Calculated properties

We ran HSE on Sc on Ga's site next to a vacancy of Ga in wurtzite GaN (space group P63mc) (charge 0, spin 3/2, about Cs symmetry, nucleus: Ga with 4 N at 1.93 to 1.95 Å, 3.89 Å from the atom with the most spin) (remark: the isotropic part lacks core polarization) and found that its gallium-69 contact hyperfine constant is -31.6 MHz and its b(⁶⁹Ga) (axial hf term, A∥ = a + 2b) is 1.14 MHz.